formula & space group & system & method & remark & E$_{f}$ [eV atom⁻¹] \\
\hline
MgZnO2 & Cmmm & started as Cmmm (form 1) & PBE & - & -2.03 \\
Al5P3Sb2 & R3m & - & SCAN & - & -0.44 \\
tetragonal Cs$_{3}$NbO$_{8}$ & No. 121 & - & r2SCAN+D3(BJ) & doubtful: it includes the strain energy of another functional's geometry & -1.57 \\
orthorhombic AuLa & No. 63 & - & PBE & - & -0.77 \\